Computed values

r2SCAN on HSE06 geometries gives a nearest-neighbor C_Al–Si_Al pair in α-Al2O3 [R-3c] (charge +1, spin 1/2, about C3 symmetry, nucleus: Al with 6 O at 1.80 to 2.14 Å, 3.12 Å from the atom with the most spin, mean of 3 alike) (remark: the isotropic part lacks core polarization) an isotropic hyperfine parameter a for ²⁷Al of 16.8 MHz and a b(²⁷Al) = (A_∥ − A_iso)/2 of 1.50 MHz.
DD-PBE0 on HSE06 geometries predicts that a nearest-neighbor C_N–C_N pair in wurtzite AlN (charge +3, spin 1/2, about Cs symmetry, nucleus: Al with 3 N at 1.81 to 2.19 Å, 2 C at 1.93 to 2.24 Å and 2 Al at 2.61 Å, 2.24 Å from the atom with the most spin) (remark: the isotropic part lacks core polarization) has an isotropic hyperfine parameter a for ²⁷Al of 147 MHz and a b(²⁷Al) = (A_∥ − A_iso)/2 of 15.0 MHz.